Simulation summary

| formula | case | method | minimum center–ligand bond length r(Rh–N) [Å] | largest Rh–N separation between centre and ligand [Å] | smallest ∠(N–Rh–N) [°] | maximum N–Rh–N valence angle [°] |
|---|---|---|---|---|---|---|
| gaseous Rh(NMe2)3⁻ | doublet, anion of: tris(dimethylamido)rhodium | ωB97X-D3(BJ) | 1.937 | 1.978 | 103 | 151 |
| gaseous Rh(NH2)3⁻ | doublet, anion of: triamidorhodium | ωB97X-D3(BJ) | 1.947 | 1.969 | 101 | 140 |